Calculated properties

Compound; Symmetry; System; Functional; Result
ordered In₀.₅Ga₀.₅Te; R-3m, rhombohedral; palladium-on-indium substitution, 1 in every 7 substituted; DFT (r2SCAN); N(E) within ~0.4 eV of E_F 0.347 states/eV per atom
ordered W₀.₆Mo₀.₄Si₂; C2/m, monoclinic; -; SCAN; N(E) within ~0.4 eV of E_F 0.092 states/eV per atom
LiC6; P6/mmm; under -3% of biaxial strain in the (0001) plane; DFT-PBEsol; N(E) within ~0.4 eV of E_F 0.163 states/eV per atom
ZrSi2-type HfSi₂; -; neutral silicon vacancy (next to 6 Hf and 2 Si), 30-atom simulation cell; DFT-PBEsol; N(E) within ~0.4 eV of E_F 0.240 states/eV per atom
Sn₂CuAg₅; Pm, monoclinic; -; DFT (LDA); N(E) within ~0.4 eV of E_F 0.261 states/eV per atom
ordered TiSi₀.₅Ge₀.₅; P2/m, monoclinic; neutral germanium-on-titanium antisite, +1.5% biaxial strain in the (001) plane of the ordered structure, 24-atom supercell; DFT (LDA); N(E) within ~0.4 eV of E_F 0.612 states/eV per atom
ordered Zr₀.₅Ti₀.₅N; Cmmm, orthorhombic; -; DFT-PBEsol; N(E) within ~0.4 eV of E_F 0.381 states/eV per atom
HfTe2; P-3m1; neutral Te vacancy, 27-atom cell; DFT-PBE; N(E) within ~0.4 eV of E_F 0.353 states/eV per atom
WN; P6₃mc, hexagonal; (10-10) facet, d_slab = 7.5 Å; PW91; N(E) within ~0.4 eV of E_F 0.575 states/eV per atom
C15 ScAl2; Fd-3m; -; DFT (r2SCAN); N(E) within ~0.4 eV of E_F 0.506 states/eV per atom
Al₄Sr; I4/mmm, tetragonal; -; DFT-PBE; N(E) within ~0.4 eV of E_F 0.289 states/eV per atom
MoCrTaC₃; P3m1, trigonal; ε_biaxial = +1%, strain plane (0001); optB88-vdW; "N(E) within ~0.4 eV of E_F 0.520 states/eV per atom; spin polarization near the Fermi level 8.64 %; maximum spin magnetic moment on a single atom 1.805 μB"